First-principles data

Task: estimate the LAK on r2SCAN geometries result for SnO2 (P42/mnm) with Ti on 2.08% of the Sn sites (5.7×10²⁰ cm⁻³) (periodic array of neutral dopants, at the undoped r2SCAN lattice, no spin-orbit coupling) (remark: not checked against measurements).
Answer: doping-induced valence band edge shift (aligned at the host cores) 0.018 eV, unfolded weight at the valence band edge Ev 99 %, Ti-projected weight of the valence-band edge 0.0 %, CBM shift upon doping, with host-core alignment 0.065 eV, band-unfolding weight of the CBM state 98 % and atom-projected weight of Ti at the conduction band edge EC 0.4 %